The point defect O<sub>i</sub> in monoclinic HfO<sub>2</sub> (P2<sub>1</sub>/c) (most stable configuration of each charge state) was studied in DD-r2SCAN (remark: not checked against measurements), where its (0/+1) CTL above the VBM equals 1.29 eV, its pressure coefficient of the energy separation from the VBM up to the (+1/0) level equals -27 meV/GPa and its ∂(E<sub>CBM</sub> − ε(+1/0))/∂P equals 35 meV/GPa.
The O<sub>C</sub>-P<sub>Si</sub> associate in 4H-SiC (most stable configuration of each charge state) was studied in hybrid DFT (HSE06) (remark: not checked against measurements), where its (+1/+2) CTL above the VBM equals 0.90 eV, its pressure coefficient of the energy separation from the VBM up to the (+2/+1) level equals 5 meV/GPa and its ∂(E<sub>CBM</sub> − ε(+2/+1))/∂P equals -3 meV/GPa.
Within G0W0@r2SCAN + r2SCAN relaxation energies, the point defect Pd<sub>i</sub> in β-Si<sub>3</sub>N<sub>4</sub> (remark: a lower state may be missing; less sure for a partly filled d or f shell; the host's gap may be too narrow; not converged with the cell's size; not checked against measurements) is found to have a (0/+1) CTL above the VBM of 2.12 eV and a (-2/0) CTL above the VBM of 5.44 eV.